Calculated properties

We ran HSE06 on LaIrH6 in R-3m and found that its theoretical minimum direct band gap is 3.31 eV, its theoretical band gap including spin-orbit coupling is 3.14 eV and its theoretical Eg^dir (with SOC) is 3.14 eV.